Calculated properties

1. oxygen at the coincidence-lattice interface of rhodium (111) with the tantalum-terminated (0001) face of WC-type TaN, one solute atom per 1.00 nm², with TaN strained 1.5% and 1.5% to fit a 16:13 surface-cell match at 13.9° rotation: RPBE (remark: the same calculation in r2SCAN missed its lab check; an idealized interface, with no sites tried inside the TaN; the conductor would break within itself first) effect of solute on work of separation, per solute atom, Rice-Wang (positive = cohesion-enhancing, negative = embrittling), Rh-side fracture surface carrying the solute 0.29 eV
2. H incorporated interstitially at the interface of a commensurate heterostructure of tetragonal MoSi$_{2}$(110) and Ta-terminated WC-type TaN(0001), one solute atom per 0.71 nm², with TaN strained 2.8% and 2.5% to fit a 4:9 surface-cell match at 0.1° rotation: r2SCAN (remark: this method missed its lab check; an idealized interface, with no sites tried inside the TaN; the host has moments that may be an artifact; the conductor would break within itself first) Rice-Wang strengthening energy per solute atom (positive = strengthening, negative = embrittling), solute remaining on the MoSi$_{2}$ surface -0.40 eV, ΔW$_{sep}$/A, solute on the MoSi$_{2}$ fracture surface -0.09 J m-2
3. interstitial B at the (114)[1-10] symmetric tilt grain boundary in C11b MoSi2, one solute atom per 0.81 nm²: PBEsol (remark: not checked against measurements; the fracture surfaces are metastable) Rice-Wang strengthening energy per solute atom (positive = strengthening, negative = embrittling), solute left at its as-cleaved site -0.30 eV
4. Ir-substituting Si at the [001] symmetric tilt Σ5 (310) grain boundary in CsCl-type IrAl, one impurity atom per 0.85 nm²: PBEsol (remark: not checked against measurements) Rice-Wang strengthening energy per solute atom (positive = strengthening, negative = embrittling), solute left at its as-cleaved site 0.11 eV
5. Nb in bcc Mo at the Σ = 3 symmetric tilt boundary, GB plane (112), rotation axis [1-10], one impurity atom per 0.73 nm²: RPBE (remark: only its sign in r2SCAN was checked against measurements) Rice-Wang ΔW$_{sep}$ per solute, most favorable free-surface site on either side of the fracture (< 0 embrittling) -0.11 eV
6. O at the coincidence interface of Ru(0001) with O-terminated α-quartz SiO2(0001), one solute atom per 0.82 nm², matched at 13:4 surface cells, rotated by 13.9°, SiO2 strained by -0.9% and -0.9%: RPBE (remark: the same calculation in r2SCAN missed its lab check; an idealized interface, with no sites tried inside the SiO2; the fracture surfaces are metastable; the bare oxygen-rich face may have a lower form) effect of solute on work of separation, per solute atom, Rice-Wang (positive = cohesion-enhancing, negative = embrittling), Ru-side fracture surface carrying the solute -0.96 eV
7. Ta at the coincidence interface of Mo(110) with Ta-terminated WC-type TaN(0001), one solute atom per 1.05 nm², with TaN strained 1.4% and -0.7% to fit a 15:14 surface-cell match at 0.4° rotation: PBEsol (remark: the same calculation in r2SCAN missed its lab check; an idealized interface, with no sites tried inside the TaN) Rice-Wang strengthening energy per solute atom (positive = strengthening, negative = embrittling), solute remaining on the TaN surface 2.10 eV
8. C at the Ru(0001)/Ti(0001) coincidence interface, 1 solute per 1.01 nm², 16:13 surface unit cell match, twist angle 13.9°, Ti strain 2.2% and 2.2%: r2SCAN (remark: this method missed its lab check; an idealized interface, with no sites tried inside the Ti; a lower, rearranged form isn't counted; the conductor would break within itself first) effect of solute on work of separation, per solute atom, Rice-Wang (positive = cohesion-enhancing, negative = embrittling), Ti-side fracture surface carrying the solute -0.32 eV, segregation-induced change in ideal work of fracture per unit area, solute ending up on the Ti fracture surface -0.05 J m-2
9. S replacing Al at the coincidence heterointerface of IrAl(110) and the Ta-terminated (0001) face of WC-prototype TaN, one solute atom per 1.14 nm², with TaN strained -0.4% and -4.2% to fit a 9:16 surface-cell match at 5.9° rotation: r2SCAN (remark: this method missed its lab check; an idealized interface, with no sites tried inside the TaN; the host has moments that may be an artifact; the conductor would break within itself first) Rice-Wang strengthening energy per solute atom (positive = strengthening, negative = embrittling), solute remaining on the TaN surface -2.81 eV, ΔW$_{sep}$/A, solute on the TaN fracture surface -0.39 J m-2
10. Al$_{3}$Sc(111)/Ti-terminated TiN(111) coincidence interface with an interstitial O atom, one solute atom per 0.87 nm², with TiN strained -3.4% and -3.4% to fit a 1:4 surface-cell match at 0° rotation: RPBE (remark: the same calculation in r2SCAN missed its lab check; an idealized interface, with no sites tried inside the TiN; the conductor would break within itself first) Rice-Wang strengthening energy per solute atom (positive = strengthening, negative = embrittling), solute remaining on the Al$_{3}$Sc surface -1.21 eV
11. interstitial C at the coincidence interface of tetragonal MoSi2(110) with bcc Ta(110), one solute atom per 1.06 nm², matched at 3:7 surface cells, rotated by 24.7°, Ta strained by 1.4% and -3.1%: RPBE (remark: the same calculation in r2SCAN missed its lab check; an idealized interface, with no sites tried inside the Ta; the conductor would break within itself first) effect of solute on work of separation, per solute atom, Rice-Wang (positive = cohesion-enhancing, negative = embrittling), Ta-side fracture surface carrying the solute -0.83 eV
12. Cl substituting for Al at the metastable form of the coincidence interface of RuAl(110) with O-terminated α-quartz SiO2(0001), one solute atom per 1.26 nm², with SiO$_{2}$ strained 1.1% and -1% to fit a 10:6 surface-cell match at 0° rotation: PBEsol (remark: the same calculation in r2SCAN missed its lab check; an idealized interface, with no sites tried inside the SiO2; the partner has distorted; the clean interface may be only metastable; the interface was relaxed in a higher electronic state; the conductor would break within itself first; the fracture surfaces are metastable; the bare oxygen-rich face may have a lower form) Rice-Wang strengthening energy per solute atom (positive = strengthening, negative = embrittling), solute remaining on the RuAl surface -1.53 eV